N2 interstitial in amorphous In-Zn oxide with a cation ratio of In:Zn = 5:1, at a site beside a void where it rests at charge 0 as an N2 molecule, with N bonded to In at 2.53 Å, and N bonded to In at 2.57 Å, Fermi level at the conduction band minimum, against N2 gas by DFT (r2SCAN) (remark: a learned potential made the glass; not checked against measurements; without dispersion; one site in one model; includes a lasting rearrangement of the glass) => formation energy (charge 0) 1.01 eV
vacant O site in amorphous In–Ga oxide (In:Ga = 1:2), mean over sites, Fermi level at the conduction band minimum, against ½O2 by DFT (r2SCAN) (remark: a learned potential made the glass; not checked against measurements; some of its traps are shallow in r2SCAN, and may ionise in a larger cell) => formation energy (charge 0) 3.83 eV
CoCp adsorbed on Co/Si-terminated CoSi2(110) by r2SCAN+rVV10//rev-vdW-DF2 (remark: the same calculation in rev-vdW-DF2 missed its lab check) => formation energy (against Co(s), CH4(g) and H2(g)) 4.82 eV
CH2CCH(ads) on the mixed Si–Ti termination of C54-TiSi2(131) (unit cell edges a < b < c) by rev-vdW-DF2 (remark: this method missed its lab check) => formation energy (against CH4(g) and H2(g)) 2.44 eV